Simulation summary

Compound; Symmetry; System; Method; Remark; Result
BrINi; -; isolated sheet; DFT (r2SCAN); doubtful; conduction band minimum below the vacuum level 4.30 eV
Ba2RuTaO6; Fm-3m; +2% uniaxial strain along [001]; DFT (PBEsol); -; calculated band gap 0.00 eV